{"compound": "OH-terminated amorphous HfO₂ (6.7 OH nm⁻²)", "system": "reaction Hf(NEtMe)4 → HfC12H32N4(H)* (in which the surface's O-H bond parts, with what it took from the surface in brackets; Hf(NEtMe)4 = tetrakis(ethylmethylamido)hafnium) at a full inhibitor layer of bis(dimethylamino)dimethylsilane (bound by SiMe2(NMe2)2 + H* → SiC4H12N* + C2H7N; 1.7 per nm²), less one molecule per cell,, 1.19 nm² cell, gas at 10 Pa", "method": "transition-state theory on ωB97M-V//r2SCAN+rVV10", "remark": "not checked against measurements; crowded by its periodic images; one patch of a glass that a learned potential made; with estimated vibrations", "common logarithm of the forward reaction rate coefficient (per second, from the adsorbed state) at 250 °C": 8.6}
{"compound": "amorphous SiO2 with 4.1 OH per nm²", "system": "reaction O-[C3H9Si]* + HfCp2Cl2 → O-Hf(C5H5)2Cl* + [C3H9Si]Cl (HfCp2Cl2 = dichlorobis(cyclopentadienyl)hafnium) at a full inhibitor layer of (dimethylamino)trimethylsilane (bound by SiMe3(NMe2) + H* → SiC3H9* + C2H7N; 2.8 per nm²), less one molecule per cell,, 1.45 nm² cell, gas at 10 Pa", "method": "transition-state theory on ωB97M-V//r2SCAN+rVV10", "remark": "not checked against measurements; a higher saddle may lie on the way; one patch of a glass that a learned potential made; the slab has a lower form; with estimated vibrations", "common logarithm of the forward reaction rate coefficient (per second, from the adsorbed state) at 250 °C": -17.1}
{"compound": "amorphous Si3N4 with 4.3 NH2 and 4.3 NH per nm²", "system": "reaction RuO4 → RuO4* (in which the surface's Si-N bond parts) at a full inhibitor layer of butyltrihydroxysilane (bound by Si(nBu)(OH)3 + NH2* → SiC4H11O3* + NH3; 3.4 per nm²), 1.16 nm² cell, gas at 10 Pa", "method": "transition-state theory on HSE06-D3(BJ)//r2SCAN+rVV10", "remark": "not checked against measurements; a structure isn't fully relaxed; from a constrained structure, not a true saddle; its edge-sharing tetrahedra may be unusually reactive; its electronic state is in doubt; one patch of a glass that a learned potential made; the slab has a lower form; with estimated vibrations", "common logarithm of the forward reaction rate coefficient (per second, from the adsorbed state) at 250 °C": -13.1}
{"compound": "bare W(110) slab", "system": "reaction [C5H7O2]* + Hf(NMe2)4 → NMe2* + [C5H7O2]Hf(NMe2)3* (Hf(NMe2)4 = tetrakis(dimethylamido)hafnium) at a full inhibitor layer of acetylacetone (enol) (bound by Hacac → C5H7O2* + ½ H2; 2.7 per nm²), 1.48 nm² cell, gas at 10 Pa", "method": "transition-state theory on optB88-vdW//r2SCAN+rVV10", "remark": "not checked against measurements; from a constrained structure, not a true saddle; with estimated vibrations", "common logarithm of the forward reaction rate coefficient (per second, from the adsorbed state) at 250 °C": -20.3}
{"compound": "bare Ru(0001) slab", "system": "reaction [C4H9S]* + Ru(tmm)(CO)3 → [C4H9S]Ru(tmm)(CO)2* + CO (Ru(tmm)(CO)3 = tricarbonyl(trimethylenemethane)ruthenium) at a full inhibitor layer of butanethiol (bound by BuSH → C4H9S* + ½ H2; 5.7 per nm²), less one molecule per cell,, 1.57 nm² cell, gas at 10 Pa", "method": "transition-state theory on optB88-vdW//r2SCAN+rVV10", "remark": "not checked against measurements; from a constrained structure, not a true saddle; the true top may be higher; with estimated vibrations", "common logarithm of the forward reaction rate coefficient (per second, from the adsorbed state) at 250 °C": -6.0}
{"compound": "OH-terminated amorphous Al₂O₃ (7.2 OH nm⁻²)", "system": "reaction [C5H5N]* + MoO2Cl2 → [C5H5N]·MoO2Cl2 at a full inhibitor layer of pyridine (bound by pyridine → pyridine*; 0.9 per nm²), 1.11 nm² cell, gas at 10 Pa", "method": "transition-state theory on HSE06-D3(BJ)//r2SCAN+rVV10", "remark": "not checked against measurements; one patch of a glass that a learned potential made; the slab has a lower form; with estimated vibrations", "common logarithm of the forward reaction rate coefficient (per second, from the adsorbed state) at 400 °C": 0.1}